DFT results

The Ga_Si–O_Ni pair with O off-center in NiSi in Pnma (MnP prototype, 96-site cell, pair distance d = 2.95 Å vs 2.26 Å between their ideal sites, no host neighbors in common, O 3-fold coordinated by Si) was studied in r²SCAN, where its shortest oxygen-silicon distance equals 1.74 Å and its off-center displacement of O equals 1.14 Å.